According to r2SCAN, potassium lithium oxide (KLi$_3$O$_2$) (space group P2$_1$/c, #14) has an electron effective mass of 0.61 m_0.

At the r2SCAN level, NbLiO$_2$F$_2$ (space group P2$_1$/c, #14) shows an electron effective mass of 5.10 m_0.

According to r²SCAN+U, CrSnP$_2$O$_8$ (space group P2$_1$/m, #11) has an electron effective mass of 0.64 m_0.

At the r2SCAN level, ZnDyPO (space group R$\bar{3}$m, #166) shows an electron effective mass of 0.74 m_0.

According to r2SCAN, BiTiTaO6 (space group P-31c) has an electron effective mass of 1.20 m_0.

At the r2SCAN level, barium zinc iridium oxide (BaZnIrO$_5$) (space group C2/c, #15) shows an electron effective mass of 1.70 m_0.

According to r²SCAN+U+rVV10, Cs3Fe2Cl9 (space group P-3m1) has an electron effective mass of 3.50 m_0.

According to r2SCAN, Na2MgCdF6 (space group P21/c) has an electron effective mass of 0.58 m_0.

According to r²SCAN+rVV10, thallium cerium protactinium sulfide (Tl$_3$Ce$_3$PaS$_8$) (space group R$\bar{3}$m, #166) has an electron effective mass of 12.00 m_0.

At the r2SCAN level, yttrium scandium oxide (Y$_3$ScO$_6$) (space group Ia$\bar{3}$, #206) shows an electron effective mass of 0.74 m_0.

At the r²SCAN+rVV10 level, C$_{15}$H$_{13}$ClN$_2$O (space group P2$_1$, #4) shows an electron effective mass of 10.00 m_0.

At the r2SCAN level, Cu$_2$CeLaO$_2$Te$_2$ (space group P4mm, #99) shows an electron effective mass of 12.00 m_0.

At the r²SCAN+rVV10 level, Ca$_8$As$_5$Cl (space group I$\bar{4}$, #82) shows an electron effective mass of 0.73 m_0.

According to r²SCAN+rVV10, C$_8$H$_4$O$_4$Sn (space group C2, #5) has an electron effective mass of 2.90 m_0.

At the r2SCAN level, VNaO$_2$F$_2$ (space group P2$_1$, #4) shows an electron effective mass of 3.20 m_0.

At the r²SCAN+rVV10 level, rubidium yttrium indium sulfide (Rb$_3$Y$_2$InS$_6$) (space group C2/m, #12) shows an electron effective mass of 0.77 m_0.